crystal	symmetry	functional	remark	E$_{form}$ [eV/atom]
Au3 Ir1	Pm$\bar{3}$m	r²SCAN	-	0.37
FrRb2Ag3Sb2	R-3m	PBEsol	-	-0.30
Zr2NbReS8	Imm2	r2SCAN+D3(BJ)	-	-1.30
Co1 Ge2 Ni3 Si2	Pm	MACE-MPA-0 (machine-learned potential)	-	-0.40
Al1 As1 In2 P2	I4/mmm	PET-OMAD-S (machine-learned potential)	-	-0.09
Sr2SiPtO6	I4/m	SevenNet-l3i5+D3(BJ) (machine-learned potential)	-	-2.17
Co4 Fe3 Ni5	Pmm2	TPSS	doubtful: it includes the strain energy of another functional's geometry	-0.05
In3 Pd4 Sn3	P3m1	BEEF-vdW	doubtful: it includes the strain energy of another functional's geometry	-0.34
MnPt4Cu3	Pmmm	r²SCAN	-	-0.33
Mo2 Pt2 Ta3 Ti1	I4mm	HSE06	-	-0.53
Al1 In2 O6 Ti1	R3	r2SCAN-L	doubtful: it includes the strain energy of another functional's geometry	-2.39
Ga1 In1 Pu2	P4/mmm	r²SCAN	doubtful: it relaxed to a cell whose proportions differ from the given one's by over 8%	-0.48
Pb2 Te3 Zn1	Immm	AM05	doubtful: it includes the strain energy of another functional's geometry	-0.25
Co1 Sn8	P$\bar{6}$2m	PET-OMat-S (machine-learned potential)	-	0.00
Cr2 Ni1 Zn1	P4/mmm	PET-OMat-S (machine-learned potential)	-	0.11
Hg4Sn2S3Te3	P3m1	PET-MAD-S 1.6 (machine-learned potential)	-	-0.14